Computed values

BiSe2 in C2/m, Bi vacancy; r²SCAN+rVV10 with HSE06 band edges (remark: further charges may be stable); (+1/-3) level relative to the valence band maximum: 0.65 eV; (+1/-3) level's depth below the conduction band minimum: 0.38 eV
Li₄O₅U in I4/m, point defect V_U; r²SCAN with HSE06 band edges; (-4/-5) level relative to the valence band maximum: 3.28 eV; (-4/-5) level's depth below the conduction band minimum: 0.75 eV; (-5/-6) level relative to the valence band maximum: 3.72 eV; (-5/-6) level's depth below the conduction band minimum: 0.31 eV
Ag₂BeGeS₄ in I-4, point defect F_S; r²SCAN with HSE06 band edges; (+1/0) level relative to the valence band maximum: 1.06 eV; (+1/0) level's depth below the conduction band minimum: 1.60 eV; (0/-1) level relative to the valence band maximum: 1.19 eV; (0/-1) level's depth below the conduction band minimum: 1.47 eV
ZnO (zinc(II) oxide), Hᵢ-Hᵢ associate; r²SCAN; (+2/0) level relative to the valence band maximum: 1.35 eV
Ge₅Si₁₁ in P1, point defect Ga_Ge, 1a position with (x, y, z) = (0.49, 0.43, 0.69); HSE06; (0/-1) level relative to the valence band maximum: 0.03 eV; (0/-1) level's depth below the conduction band minimum: 1.05 eV
MgO₅Te₂ in Pbcn, point defect Teᵢ; r²SCAN with HSE06 band edges (remark: further charges may be stable); (-2/-4) level relative to the valence band maximum: 2.50 eV; (-2/-4) level's depth below the conduction band minimum: 0.87 eV
CuS₇SiY₃ in P6₃, point defect V_Si; r²SCAN with HSE06 band edges (remark: further charges may be stable); (+2/+1) level relative to the valence band maximum: 0.90 eV; (+2/+1) level's depth below the conduction band minimum: 1.85 eV; (+1/0) level relative to the valence band maximum: 1.01 eV; (+1/0) level's depth below the conduction band minimum: 1.74 eV; (0/-2) level relative to the valence band maximum: 1.33 eV; (0/-2) level's depth below the conduction band minimum: 1.42 eV
Ag₂MgSiTe₄ in I-42m, vanadium-for-magnesium substitution; HSE06; (+1/0) level relative to the valence band maximum: 0.07 eV; (+1/0) level's depth below the conduction band minimum: 1.35 eV